First-principles data

According to ωB97X-D3(BJ), the gas-phase insertion CrO2Cl2 + SiH2 → CrO2(SiH2Cl)Cl (remark: a species has a lower, rearranged form) has an interatomic distance of the former Cr–Cl bond in the product of 3.56 Å, a product Mayer bond order for the broken chromium–chlorine bond of 0.04, a length of the new chromium–silicon bond in the reaction product of 2.38 Å, a MBO(Cr–Si) for the new bond in the product of 0.79, a length of the new silicon–chlorine bond in the reaction product of 2.03 Å and a MBO(Si–Cl) for the new bond in the product of 1.18.

At the HSE06 on r2SCAN geometries level, a Zn atom (neighbours O at 1.91, 2.00 and 2.03 Å; nearest metal Zn at 2.90 Å; 2.0 Å from the defect) at an O vacancy (charge +1; the missing O was bonded to 2 Ga and 2 Zn; nearest metals Ga at 1.8 Å, Zn at 2.0 Å, Zn at 2.3 Å, Ga at 2.4 Å and Ga at 3.6 Å) in a-InGaZnO4 (cooling rate 3 K/ps) (remark: not checked against measurements; a learned potential made the glass; the isotropic part lacks core polarization; this form is never the stable one in HSE06) shows a ⁶⁷Zn Fermi contact coupling constant of 83.3 MHz, a smallest-magnitude ⁶⁷Zn A-tensor principal component of 74.4 MHz, a ⁶⁷Zn HFC tensor principal value of intermediate magnitude of 78.7 MHz and a ⁶⁷Zn hyperfine principal value (largest in magnitude) of 96.9 MHz.

At the DD-PBE0 on r2SCAN geometries level, interstitial La in amorphous TiO2 (charge q = +3, average of all cells) (remark: not checked against measurements; a learned potential made the glass; a lower path may be missing) shows an energy barrier to migrate 10 Å from the most stable site of 4.42 eV.

According to ωB97M-V/SMD//B3LYP-D4, HF2⁻ attack on SiH(SiH3)2–Cl (molecular model of silicon after a halogen etch) in water with rupture of the Si–Cl bond (3 extra explicit H2O, [etchant] = 1 M, associative pathway) (remark: this method missed its lab check; rough, as its top isn't a saddle) has a Gibbs free energy of activation ΔG‡ at 25 °C for the greatest climb from the reactants or any previously reached minimum of 34.9 kJ/mol and a log10 of the Eyring rate constant per bond (s⁻¹) at 25 °C and 1 M etchant of 6.7.

According to r2SCAN+rVV10//rev-vdW-DF2, EtCpH adsorbed on Co/Si-terminated CoSi2(110) (EtCpH: 1-ethylcyclopentadiene) (remark: the same calculation in rev-vdW-DF2 missed its lab check) has an adsorption energy (negative values indicate binding) of -1.93 eV and a reaction energy of formation from gaseous CH4 and gaseous H2 of 6.09 eV.

According to ωB97X-D3(BJ), gaseous Pt(CH3)2 has an electric dipole magnitude of 0.38 D.

According to r2SCAN on r2SCAN+rVV10 geometries, the reaction Si-N + HF → Si-F + H-N of one molecule with one Si-N bond in silicon-rich a-SiN:H ([H] = 13 at.%, cell composition Si52N56H16) (on average for 3 bonds taken as representative) (remark: the same calculation in r2SCAN+rVV10 missed its lab check on reaction energies; the glass is a bond-switching model; many such bonds gave no path; at some sites the attacked bond doesn't fully break) has a net reaction energy E_rxn (reference: molecule in vacuum and empty glass matrix, negative values favorable) of 0.72 eV.

At the HSE06 on r2SCAN geometries level, the (10-10) inversion domain boundary with the IDB* structure in GaP (space group P63mc) (remark: not checked against measurements) shows a fault energy per unit area of 245 mJ/m².

According to rev-vdW-DF2, the reaction Ti(N(CH3)2)2Cl2* + H* → Ti(N(CH3)2)2Cl* + HCl* on Si-terminated C54-TiSi2(111) has a r(Ti···Cl) of the scissile bond in the transition structure of 3.54 Å, a Cl···H distance in the TS geometry (bond making) of 1.36 Å, an absolute value of the transition-state imaginary frequency, frozen slab of 71 cm⁻¹, a net adsorbate charge at the transition state from Bader analysis of -0.70 e and an E_ZPE(TS) − E_ZPE(IS) of -0.05 eV.

According to transition-state theory on r2SCAN+rVV10, the reaction RuO4 → RuO3* + O* at a full inhibitor layer of N,N-dimethylaniline (bound by PhNMe2 → C8H10N* + ½ H2; 2.2 per nm²) on clean TiN(100) (1.78 nm² surface unit cell, gas-phase pressure of 10 Pa) (remark: not checked against measurements; an unconfirmed saddle; its electronic state is in doubt; with estimated vibrations) has a log10 of the net turnover frequency in s⁻¹ at 150 °C, neglecting competing reactions of 4.3, a log10 of the net turnover frequency in s⁻¹ at 250 °C, neglecting competing reactions of 4.3 and a log10 of the net turnover frequency in s⁻¹ at 350 °C, neglecting competing reactions of 4.2.

At the DFT-PBEsol level, polar orthorhombic (Pca21) Hf0.5Zr0.5O2 with Y on 6.25% of the cation sites and Ta on 6.25% of the cation sites ((001) film at +2% biaxial strain, one quasi-random Hf14Zr14Y2Ta2O64 cell) (remark: not checked against measurements) shows a unit-cell edge length a of 5.352 Å, a b of 5.145 Å and a c lattice parameter of 5.007 Å.

According to rev-vdW-DF2, the band of the umbrella of CH3 bonded to Si (3 modes per cell) at the reacting site after the step O-H* + SiMe3(OEt) → O-SiMe3* + EtOH on amorphous SiO2 with 4.1 OH/nm² (1.5 nm² surface cell) (remark: not checked against measurements; one small patch, and a learned potential made the glass; the product may have lower forms) has an infrared intensity per cell for polarization perpendicular to the surface of 23 km/mol.

At the RPBE level, vanadium substituting for molybdenum in MoSi2 (space group I4/mmm) (remark: not checked against measurements) shows a formation energy relative to the most stable V site in the extreme Mo-rich limit, where a native defect has zero formation energy of 1.73 eV, a formation energy relative to the most stable V site in the extreme Si-rich limit, where a native defect has zero formation energy of 0.00 eV and an E_f − E_f,min for V sites at mid-range chemical potentials of 0.00 eV.

At the HSE06 (partly with r2SCAN force constants) + T-matrix and Boltzmann transport level, C on O's site in alpha-Al2O3 (space group R-3c) (charge -1, 1 unpaired electron, no free-carrier scattering, averaged over directions) (remark: the same calculation in r2SCAN missed its lab check on dopants that give free carriers; the defect's scattering is probably a little low; leaves out scattering by the defect's spin or reorientation) shows a threshold defect concentration (10% decrease in lattice thermal conductivity κ_lat, 300 K) of 1.6e+20 cm^-3.

According to LAK on r2SCAN geometries, an O atom (bonded to 3 In and 1 Zn; 2.75 Å from the defect) (the lower in coupling of 2 such) at an O vacancy holding one H (charge -1; as H on metal; the missing O was bonded to 2 In, 1 Ga and 1 Zn; nearest metals In at 1.8 Å, In at 1.9 Å, In at 2.7 Å, In at 3.3 Å and Ga at 3.6 Å) in amorphous multicomponent oxide with In, Ga and Zn cations in a mole ratio of 5:1:3 (remark: such values missed their lab check; a learned potential made the glass; it may ionize in a larger cell; metals trap two of the electrons, and in HSE06 such forms are almost never as stable as charge +1) has a C_Q (e²qQ/h) of ¹⁷O of 0.76 MHz.

At the PW6B95-D3(BJ)//ωB97X-D3(BJ) level, the formation of Rh(C2H5)ClI(PF3) from RhCl(PF3) and CH3CH2I by gas-phase oxidative addition (remark: the same calculation in ωB97M-V missed its lab check on transition metals' reaction enthalpies) shows a Δ_rH(298 K) of -180.9 kJ/mol.

According to HSE06 on r2SCAN geometries, one impact of a neutral 25 eV Ar atom on initially clean Si(100)-p(2×2) buckled-dimer surface with F at a coverage of 13.5 × 10¹⁴ cm⁻² (incident along the normal, on a line that passes 1.99 Å from F 0.9 Å above the top and 1.23 Å from F 0.2 Å below the top, slab at 0 K, at the moment of the greatest force on the projectile) (remark: not checked against measurements; one trajectory, not a mean) has a potential energy change ΔE_pot from the resting slab and far-off projectile of 5.89 eV.

At the ωB97X-D3(BJ) level, gaseous SiHBr2I⁺ (doublet, cation of: dibromoiodosilane) shows a Hirshfeld charge of the silicon atom of 0.35 e, a Hirshfeld charge of the hydrogen atom of 0.00 e, a lowest Hirshfeld (stockholder) charge at any one bromine centre of 0.09 e, a max. Hirshfeld charge on one Br atom of 0.15 e, a Hirshfeld charge of the iodine atom of 0.41 e and a Hirshfeld N_α − N_β for the Si atom of 0.01.

According to hybrid DFT (HSE06), interstitial Li in BN (space group F-43m) (with the pure elements as reservoirs) (remark: a lower state may be missing; not checked against measurements) has a formation energy with the Fermi level at midgap of 4.53 eV, a lowest-formation-energy charge state at midgap of 1 e and a charge-state +1 formation energy (E_F at the VB maximum) of 1.64 eV.

At the vdW-DF2 level, the BF3 adsorption complex on clean W(110) (adsorbed without dissociation, 0.88/nm²) shows a minimum B-W distance between adsorbate B and surface W of 2.55 Å.

According to transition-state theory on rev-vdW-DF2//r2SCAN+rVV10 (no better than guessing on published processes), the initial uptake of bis(ethylbenzene)molybdenum after the inhibitor acetic acid (100 Pa; a full layer wherever it stays) on bare TiN(100) versus amorphous Al2O3 with 7.2 OH per nm² (precursor at 10 Pa) (remark: this method missed its lab check on sticking probabilities; first steps on ideal surfaces, not a film's selectivity; one patch of a glass that a learned potential made; the slab has a lower form; this approach missed its lab check on selectivity; uptake on Al2O3 is rough; uptake on TiN(100) is rough) has a base-10 logarithm of the TiN(100)-to-Al2O3 uptake rate ratio at 150 °C of -28.8, a base-10 logarithm of the TiN(100)-to-Al2O3 uptake rate ratio at 250 °C of -23.5 and a base-10 logarithm of the TiN(100)-to-Al2O3 uptake rate ratio at 350 °C of -19.8.

According to r2SCAN+rVV10//rev-vdW-DF2, dissociation of adsorbed NbF5 into NbF4* and F* on Si-terminated NbSi2(10-12) (remark: the same calculation in rev-vdW-DF2 missed its lab check) has an activation barrier relative to the adsorbed reactant of 0.03 eV and a saddle-point energy with respect to the gaseous reactant of -0.99 eV.

According to DD-PBE0, chlorine substituting for oxygen in amorphous gallium zinc oxide with Ga:Zn = 5:1 (at an O site with original Ga–O bond lengths of 1.83, 1.84 and 1.92 Å) (remark: a learned potential made the glass; not checked against measurements; one site in one model) has an incorporation energy of ½Cl2 into the O vacancy (initial charge 0, final charge +1, Fermi energy at the CBM, negative if exothermic) of 0.86 eV and an incorporation energy of ½Cl2 into the O vacancy (initial charge +2, final charge +1, Fermi energy at the CBM, negative if exothermic) of -2.79 eV.

At the CCSD(T)//ωB97X-D3(BJ) level, gaseous WI5 (name: tungsten pentaiodide) (remark: not checked against measurements; a ground state's spin is unsure; the ion may have a lower form) shows an IP_ad of 7.78 eV.